1. Ba4Be3SiO6N2 [C2/m]: r2SCAN+rVV10 G-modulus 39 GPa, E 104 GPa
2. Mg2TlSn2As5 [C222]: r2SCAN+rVV10 G-modulus 24 GPa, E 63 GPa